Within r²SCAN+U, Na2VSO4F3 (space group P-1, triclinic) is found to have a bulk modulus divided by modulus of rigidity of 2.11, a longitudinal speed of sound of 5.32 km/s, a transverse sound velocity of 2.87 km/s, an average elastic wave velocity vm of 3.20 km/s, a TD of 411 K and a minimum phonon thermal conductivity of 1.1 W/(m·K). Within r²SCAN+rVV10, NpRb2S2Cl2 (space group I4/mmm, tetragonal) is found to have a principal component of the electric field gradient at the rubidium site of -2.28 ×10²¹ V/m², an EFG asymmetry parameter η at the Rb site of 0.02, a size of the Rb NMR quadrupolar coupling CQ of 7.35 MHz, a Rb NQR frequency ν_NQR (highest line) of 3.68 MHz, a principal component of the electric field gradient at the sulfur site of -1.82 ×10²¹ V/m² and an EFG asymmetry parameter η at the S site of 0.03. HfTa4Nb (space group P-3m1) was studied in r²SCAN, where its principal component of the electric field gradient at the hafnium site equals -1.60 ×10²¹ V/m², its EFG asymmetry parameter η at the Hf site equals 0.00, its size of the Hf NMR quadrupolar coupling CQ equals 130 MHz, its Hf NQR frequency ν_NQR (highest line) equals 27.9 MHz, its principal component of the electric field gradient at the niobium site equals 2.84 ×10²¹ V/m² and its EFG asymmetry parameter η at the Nb site equals 0.00. Ba3Te2Br (space group C2/m, monoclinic) was studied in r²SCAN+rVV10, where its number of 5p electrons per barium atom in filled states equals 6.0, its band center ε_5p − EF of occupied Ba states equals -15.03 eV, its number of 5s electrons per tellurium atom in filled states equals 1.8, its band center ε_5s − EF of occupied Te states equals -11.81 eV, its number of 5p electrons per tellurium atom in filled states equals 5.4 and its band center ε_5p − EF of occupied Te states equals -3.55 eV. CeTlRb2Cl6 (space group P21/c, monoclinic) was studied in r²SCAN+U, where its magnetic polarization J equals 0.033 T. ZrTmSb (space group I4/mmm, tetragonal) was studied in r²SCAN, where its volume per atom equals 24.7 Å^3/atom. Sb-121 Mossbauer data on Tl4SbBr7 (space group C2/m, monoclinic) was studied in r²SCAN+rVV10, where its Sb Mössbauer isomer shift with respect to InSb equals -8.85 mm/s, its quadrupolar coupling constant at the Sb nucleus equals -3.39 mm/s, its principal component of the electric field gradient at the antimony site equals 7.74 ×10²¹ V/m² and its EFG asymmetry parameter η at the Sb site equals 0.67. Within r²SCAN, Ag5PtSc6 (space group Immm, orthorhombic) is found to have a reflectivity (450 nm) of 34 %, a reflectivity (550 nm) of 34 %, a reflectivity (633 nm) of 50 % and a reflectivity (650 nm) of 52 %. Pd2La2Si3 (space group Cmcm, orthorhombic) was studied in r²SCAN, where its distance between nearest silicon atoms equals 2.39 Å, its dNN(Pd–Si) equals 2.56 Å and its dNN(La–Si) equals 3.09 Å. Within r²SCAN+rVV10, Te3Se (space group Cmmm, orthorhombic) is found to have a width of the hyperbolic frequency range of 0.00 eV and an interband ε2 averaged over 800–2500 nm of 25. Within r²SCAN+U shifted to the HSE06 gap, CrGdSrO4 (space group I4mm, tetragonal) is found to have a direct optical absorption onset E_onset at 1 μm⁻¹ of 4.40 eV, a computed absorption edge offset above Eg of 0.32 eV, a direct optical absorption onset E_onset at 10 μm⁻¹ of 4.75 eV, a linear absorption coefficient (direct transitions, 589 nm) of 0.00 per μm and a η_max of an ideal 0.5 μm thick solar cell (direct transitions only) of 0.0 %. ZnAg2 (space group P-62m, hexagonal) was studied in r²SCAN, where its imaginary part of the interband dielectric function at 0.5 eV equals 62, its imaginary part of the interband dielectric function at 0.75 eV equals 46, its imaginary part of the interband dielectric function at 1 eV equals 29, its imaginary part of the interband dielectric function at 1.25 eV equals 17, its imaginary part of the interband dielectric function at 1.5 eV equals 15 and its imaginary part of the interband dielectric function at 2 eV equals 17. V7Sb3O24 (space group P1, triclinic) was studied in r²SCAN+U, where its bulk modulus divided by modulus of rigidity equals 1.17, its longitudinal speed of sound equals 4.58 km/s, its transverse sound velocity equals 2.89 km/s, its average elastic wave velocity vm equals 3.18 km/s, its TD equals 378 K and its minimum phonon thermal conductivity equals 0.92 W/(m·K). TcLi8O6 (space group R-3, rhombohedral) was studied in r²SCAN, where its size of the O NMR quadrupolar coupling CQ equals 2.93 MHz and its O NQR frequency ν_NQR (highest line) equals 0.872 MHz. Within r²SCAN, ZnCo2CrC (space group P4/mmm, tetragonal) is found to have a Bader partial charge averaged over Cr sites of 0.93 e, a Bader partial charge averaged over Co sites of 0.23 e, a Bader partial charge averaged over Zn sites of 0.01 e and a Bader partial charge averaged over C sites of -1.41 e. Within r²SCAN+rVV10, PdAlTe4 (space group C2/m) is found to have a Pd 4d contribution to N(EF) in states per eV per Pd atom of 0.14, an Al 3p contribution to N(EF) in states per eV per Al atom of 0.086, a Te 5s contribution to N(EF) in states per eV per Te atom of 0.015 and a Te 5p contribution to N(EF) in states per eV per Te atom of 0.54.